First-principles data

Crystal & Space group & System & Theory & Remark & Result \\
\hline
MgO & No. 225 & magnesium-site beryllium, neutral, Be relaxed off-center, defect concentration 1 × 10²⁰ cm⁻³ & HSE06 (partly with r2SCAN force constants) + T-matrix and Boltzmann transport & the same calculation in r2SCAN missed its lab check & κ$_{lat}$ at 300 K with the defects modeled as pure mass disorder 52.3 W/(m·K); LTC at 300 K with the defect modelled solely by changes in interatomic force constants 44.3 W/(m·K) \\
reaction Ni(dmap)2(g) → Ni(s) + 2 CH3N(CH3)CH2C(CH3)O(g) + H2(g) & - & dmap: 1-dimethylamino-2-propoxide & optB88-vdW//rev-vdW-DF2 & this method missed its lab check, putting depositions too far uphill & reaction energy (electronic) 1.13 eV; free energy of reaction, ΔG$_r$, at 200 °C and a partial pressure of 1 bar for each gas -1.11 eV; free energy of reaction, ΔG$_r$, at 300 °C and a partial pressure of 1 bar for each gas -1.51 eV; free energy of reaction, ΔG$_r$, at 400 °C and a partial pressure of 1 bar for each gas -1.90 eV \\
O-atom loss on electron ionization of gaseous TaOCl (products: TaCl⁺ + O + 2 e⁻) & - & - & ωB97M-V//ωB97X-D3(BJ) & not checked against measurements; a ground state's spin is unsure; spin-contaminated; lacks the spin-orbit correction & thermodynamic threshold energy at 0 K 15.28 eV \\
c-BN & - & iron interstitial, chemical potentials referenced to the elemental phases & rev-vdW-DF2 with HSE06 band edges & a lower state may be missing; not checked against measurements & formation energy ΔE$_f$ with the Fermi level at the center of the bandgap 12.79 eV; energetically most favorable charge state, Fermi level halfway between VBM and CBM 1 e \\
pair of neutral Si and Pd atoms in vacuum & - & head-on approach along the lowest potential curve found, at the stated c.m. energy & scalar-relativistic MP2 & not checked against measurements & closest-approach distance at 3000 eV 0.3612 Å \\
glassy ZrO$_2$ & - & reaction Zr-O + H2 → Zr-H + H-O of one molecule with one Zr-O bond, attack on Zr bonded to 7 O, cleaving one typical 2.02 Å bond to O that links 3 Zr, at 107° and 145° to that bond & r2SCAN+rVV10 & not checked against measurements; a learned potential made the glass; the search is unsure in glasses with a metal & pre-reaction complex (PRC) formation energy from the free gas molecule and the empty glass host 0.79 eV \\
a-SiO$_2$ functionalized with OH at 4.1 groups/nm² & - & O atom (in C3H8ClOSi; bonded to H and Si; donating an H bond to O) of the adsorbed product of the step O-Si(nPr)Cl2* + H2O → O-Si(nPr)Cl(OH)* + HCl (earlier: Si(nPr)Cl3 binds at O-H and loses Cl as HCl), at a coverage of 0.69/nm² & r2SCAN ΔSCF on r2SCAN+rVV10 geometries & not checked against measurements; one small patch, and a learned potential made the glass; the surface is metastable, as it has a lower form; the product may have lower forms & E$_B$(O 1s) − E$_B$(O 1s of O bonded to 2 H in gas-phase H$_2$O) -1.70 eV; initial-state contribution to the O 1s core-level shift relative to O bonded to 2 H in gas-phase H$_2$O 0.44 eV; final-state contribution to the O 1s core-level shift relative to O bonded to 2 H in gas-phase H$_2$O -2.14 eV \\
cubic Sc2O3 & Ia-3 & Al on Sc's site, in its lowest form at each charge & DD-r2SCAN & the supercell may bias an open shell's anisotropy; not checked against measurements & minimum dE_f/dε over defect orientations for biaxial tensile strain in the (001) plane, q = +1, E$_F$ at the VBM 52 meV/%; biaxial strain coefficient of the defect formation energy ((001) plane, tensile positive), highest value over all orientations, charge state +1, Fermi energy at the valence-band edge 107 meV/%; rate of change of the formation energy with uniaxial-stress tensile strain along [110], q = +1, Fermi energy at the valence band edge, lowest value over orientations 9 meV/%; max ∂E$_{form}$/∂ε for [110] uniaxial stress, tension positive, maximum taken over orientations, charge state q = +1, ε$_F$ = VBM 51 meV/% \\
Ge–Si bond oxidation by peracetic acid in water (Ge(GeH$_3$)$_2$(OH)–SiH$_3$ cluster model of SiGe) & - & stepwise oxidative pathway, 1 M etchant, 3 added explicit waters & ωB97M-V/C-PCM//B3LYP-D4 & this method missed its lab check & Gibbs free energy of association of the separated reactants into the reactant complex at 25 °C 24.8 kJ mol⁻¹; ΔG (separated reactants → intermediate, bond uncleaved, T = 25 °C) 57.0 kJ mol⁻¹; Gibbs energy of the second transition state relative to the separated reactants (Ge-O forms, Ge-Si breaks and O-O breaks, 25 °C) 72.4 kJ/mol; relative free energy of the product complex (PC) at 25 °C, with the sum of the isolated reactants set to zero -423.1 kJ mol⁻¹ \\
NF2 adsorbed on hydroxylated α-Al2O3(0001), with 15.3 bridging OH per nm² & - & coverage 0.73 per nm², intact & rev-vdW-DF2//r2SCAN+rVV10 & not checked against measurements & adsorption energy, negative when adsorption is favourable -0.19 eV \\
shorted parallel-plate capacitor made of (0001)-oriented WZ AlN and (101)-oriented, oxygen-terminated IrO$_2$ electrodes & - & t$_{FE}$ = 8 cation layers, rutile IrO$_2$ strained to the FE lattice, monodomain & PBEsol with a finer k-mesh on r2SCAN+rVV10 geometries & the same calculation in HSE06 missed its lab check; an electrode reconstructed; an interface reacted & E$_C$ − E$_F$ at the interface that the polarisation points away from 2.85 eV; electron barrier height for polarization directed toward the interface 2.51 eV; hole barrier height for polarization directed away from the interface 1.36 eV; Schottky barrier for holes Φ$_{Bp}$ (P toward the contact) 1.69 eV \\
A-La$_2$O$_3$ & - & hydrogen–vacancy defect pair (H$_\text{i}$–V$_\text{O}$), charge -2, spin 3/2, on the O site with 4 La at a mean 2.39 Å, about C3v symmetry, nucleus: O with 4 La at 2.34 to 2.44 Å, 4.62 Å from the atom with the most spin, mean of 3 alike & DFT-HSE06 & the ground state is unsure & isotropic ¹⁷O hyperfine constant A$_{iso}$ -0.56 MHz; A$_{dip}$(¹⁷O) (A∥ = A$_{iso}$ + 2A_dip) -0.59 MHz; ¹⁷O nuclear quadrupole coupling e²Qq/h -0.63 MHz; quadrupole asymmetry parameter 0.79; net spin within the atom's Voronoi cell 0.030 electrons; integrated p spin density inside the atomic PAW sphere 0.008 electrons \\
Σ13 (431)[-111] symmetric tilt grain boundary in L12 Al3Sc & - & - & DFT-r2SCAN & - & largest interstitial void radius, measured to the nearest nucleus 2.39 Å \\
amorphous indium gallium zinc oxide with an atomic ratio of In:Ga:Zn = 10:1:1 & - & In atom (bonded to 6 O; 2.79 Å from the defect) at an O vacancy holding two H (charge +2; as one H on metal and a hydroxyl; the missing O was bonded to 4 In; nearest metals In at 2.1 Å, In at 2.2 Å, In at 2.3 Å, In at 2.3 Å and In at 3.4 Å) & LAK on r2SCAN geometries & such values missed their lab check, which had only other elements; a learned potential made the glass; the sign means little, as η is near 1 & ¹¹⁵In C_Q 104 MHz \\
C_i near the SiO$_2$/4H-SiC interface, polar (0001) and (000-1) faces & - & 3.3 Å into the amorphous SiO2 from interface 1, the Si face, (0001), of 4H-SiC against SiO2, bonded to 1 O + 1 Si at charge +2, bonded to 1 O + 2 Si at charge -2 & DFT-HSE06 & one site in one model & spin-only total magnetic moment of the supercell, charge state +1 1 μB; nearest-neighbor distance of the C atom, to O, charge state +1 1.198 Å; Q(C) from IAO analysis, charge state +1 0.17 e; highest Hirshfeld atomic spin density, on C, q = +1 0.61 μB \\
Au$_2$Be & No. 139 & - & DFT-r2SCAN & not checked against measurements & ballistic-limit conductance per cross-sectional area, current crossing the (001) plane 0.847 ×10¹⁵ S/m²; ballistic-limit conductance per cross-sectional area, current crossing the (100) plane 0.870 ×10¹⁵ S/m²; ballistic-limit conductance per cross-sectional area, current crossing the (110) plane 0.842 ×10¹⁵ S/m²; ballistic-limit conductance per cross-sectional area, current crossing the (101) plane 0.860 ×10¹⁵ S/m²; ballistic-limit conductance per cross-sectional area, current crossing the (111) plane 0.859 ×10¹⁵ S/m²; orientation-averaged ballistic conductance per unit area 0.865 ×10¹⁵ S/m² \\
dissociative (e,2e) reaction of gas-phase MnS yielding Mn⁺ and atomic S & - & - & r2SCAN-D4//ωB97X-D3(BJ) & not checked against measurements & thermodynamic threshold energy at 0 K 10.73 eV \\
4H-SiC & P63mc & interstitial C next to interstitial C, 4H polytype, charge +2, Cs symmetry, local vibrational mode: the 2nd highest of 4 & DFT-r2SCAN & - & harmonic vibrational frequency shift on substituting ¹³C for both ¹²C atoms of the defect -25.3 cm-1 \\
porous methylated silica glass (SiCOH) containing two CH3 groups per three Si (modeled by Si$_{27}$C$_{18}$O$_{45}$H$_{54}$) & - & reaction Si-CH3 + H2O → Si-OH + CH4 of one molecule with one Si-CH3 bond, one bond chosen for a low TS, 1.84 Å long, coordination 3 O + 1 C at the attacked Si and 3 H + 1 Si at the leaving C, angles to the bond at that C 110°, 111°, 111° & r2SCAN+rVV10 & the glass is a bond-switching model; includes a lasting rearrangement of the glass & ZPE correction to the energy of the reactant complex (relative to the isolated molecule and pristine glass) 0.07 eV; zero-point vibrational energy (ZPVE) correction to the saddle-point energy relative to the free molecule and the gas-free glass -0.03 eV; change in zero-point energy on reaction, from the free gas and the empty glass to the reacted glass and the free by-product 0.03 eV \\
electron-attachment-induced dissociation of gaseous GaS into Ga⁻ and a neutral sulfur atom & - & - & B2GP-PLYP-D3(BJ)//ωB97X-D3(BJ) & not checked against measurements; an atom's spin-orbit lowering may be too small & thermodynamic threshold energy at 0 K 3.39 eV \\
phosphosilicate glass with one P to eight Si (modelled as Si32P4O74) & - & one NH3 molecule & transition-state theory on r2SCAN on r2SCAN+rVV10 geometries & not checked against measurements; the glass is a bond-switching model; uncertain by an order of magnitude or more; a real film may be far more permeable; in some cells a lower path may be missing & base-10 logarithm of the dilute-gas permeability P in mol/(m s Pa) at 200 °C, median across 5 cells -20.9; base-10 logarithm of the dilute-gas permeability P in mol/(m s Pa) at 400 °C, median across 5 cells -19.5; base-10 logarithm of the dilute-gas permeability P in mol/(m s Pa) at 900 °C, median across 5 cells -17.9 \\
bare cobalt(0001) & - & reaction [C4H7O]* + Ru(EtCp)2 → EtCp* + [C4H7O]Ru(EtCp)* (Ru(EtCp)2 = bis(ethylcyclopentadienyl)ruthenium) at a full inhibitor layer of butanal (bound by butanal → C4H7O* + ½ H2; 6.1 per nm²), less one molecule per cell,, at a gas pressure of 10 Pa, in a 1.47 nm² simulation cell & transition-state theory on rev-vdW-DF2//r2SCAN+rVV10 & not checked against measurements; a structure isn't fully relaxed; from a constrained structure, not a true saddle; the final products' energy is unknown; the reference layer relaxed to a lower form; with estimated vibrations & log10 of the net rate per site in s⁻¹ at 150 °C, ignoring competing reactions -68.9; log10 of the net rate per site in s⁻¹ at 250 °C, ignoring competing reactions -56.0; log10 of the net rate per site in s⁻¹ at 350 °C, ignoring competing reactions -47.2 \\
polar orthorhombic (Pca21) HfO2 with Y on 12.5% of the cation sites and compensating vacancies on 3.12% of the O sites, with the dopants clustered on neighbouring sites & - & stress-free, Hf28Y4O62 cell, single domain, axis 1 the long one and 3 along the polarization as counted from fluorite & DFT (LDA) & not checked against measurements & stiffness tensor element c$_{11}$ 378 GPa; stiffness tensor element c$_{22}$ 414 GPa; stiffness tensor element c$_{33}$ 410 GPa; stiffness tensor element c$_{23}$ 148 GPa; stiffness tensor element c$_{13}$ 129 GPa; stiffness tensor element c$_{12}$ 159 GPa \\
one Mo atom on free-standing monolayer 1H-MoS2 with two S vacancies, one in each face and as close as they can be & - & where it lands & r2SCAN+rVV10 & this method missed its lab check & out-of-plane distance from the center plane of the sheet 1.86 Å \\
Si(100)-2×1:H, with a single H on every dimer atom & - & BCl3 adsorbed, at a gas pressure of 10 Pa, in a 1.18 nm² simulation cell & transition-state theory on ωB97M-V//r2SCAN+rVV10 & not checked against measurements & log₁₀ of the equilibrium fractional surface coverage of the undissociated molecule at 250 °C, reactions excluded -8.9 \\
gas-phase ion-pair formation e⁻ + Cu(dmap)2 → Cu(dmap)⁻ + dmap⁺ (rearranged) + e⁻ & - & dmap: 1-dimethylamino-2-propoxo & ωB97M-V//ωB97X-D3(BJ) & not checked against measurements & thermodynamic threshold energy at 0 K 8.09 eV \\
a free-standing (100) film of 10 cation layers cut from brookite (Pbca) TiO2 & - & indexed on a 9.2 × 5.4 × 5.1 Å cell, bare & one-shot HSE06 on r2SCAN+rVV10 orbitals and geometries & not checked against measurements; these methods wrongly put other TiO2 phases below rutile & ΔE vs. bulk rutile (P42/mnm) 126.8 meV per cation; E$_{rel}$ of the parent bulk (ref. bulk rutile, P42/mnm) -42.7 meV per cation \\
stack of α-In2Se3 (fourfold side up), α-In2Se3 (fourfold side down) and α-In2Se3 (fourfold side down) (bottom to top) in AcBbA CbBaC AbBcA stacking & - & stacking sequence read from the bottom up, capital letters denote anions & DFT (LDA) & not checked against measurements; rough, as the gap is nearly or fully closed; a negative gap means that bands overlap & calculated band gap E$_g$ -0.08 eV \\
pair of neutral Ir and Hg atoms in vacuum & - & putative electronic ground state & scalar-relativistic r2SCAN & - & energy of the next electron configuration found above the lowest at 2.4 Å separation 0.13 eV; energy of the next electron configuration found above the lowest at 2.6 Å separation 0.09 eV \\
I atom transfer from adsorbed AlBr$_2$I to the Al-terminated Al$_3$Ti(110) surface, leaving AlBr$_2$* & - & - & harmonic transition-state theory on RPBE//rev-vdW-DF2 & no saddle was found on the path & base-10 logarithm of the forward reaction rate constant in s⁻¹ at 200 °C 12.7; base-10 logarithm of the forward reaction rate constant in s⁻¹ at 300 °C 12.9; base-10 logarithm of the forward reaction rate constant in s⁻¹ at 400 °C 13.0; common logarithm of the rate constant of the back reaction in s⁻¹ per site, at 300 °C and unit coverages 11.7; log10 of the reactive sticking probability at 300 °C 0.0 \\
alpha-SnO & No. 129 & ruthenium interstitial, chemical potentials referenced to the elemental phases & rev-vdW-DF2 with HSE06 band edges & an unsure finite-size correction; a lower state may be missing; not checked against measurements & formation energy ΔE$_f$ with the Fermi level at the center of the bandgap 3.65 eV; energetically most favorable charge state, Fermi level halfway between VBM and CBM 0.00 e \\
ζ-Nb$_2$O$_5$ & - & niobium-site magnesium & r2SCAN with HSE06 band edges & the host's gap is unsure; the carriers probably lie mostly on the host's atoms & trap level E$_t$ − E$_v$ (-/3-) 1.29 eV; trap depth E$_c$ − E$_t$ (-/3-) 2.77 eV \\